DFT results

Zr3TiF15 [C2/c]
functional: r2SCAN+U
magnetisation: 0.051 T

Y2HfS5 [Cmcm, orthorhombic]
functional: r2SCAN+rVV10 shifted to the HSE06 gap
refractive index at long wavelengths: 2.38
electronic permittivity: 5.65
refractive index at 589 nm: 2.54
birefringence at long wavelengths: 0.092
birefringence at 589 nm: 0.118
Abbe number: 11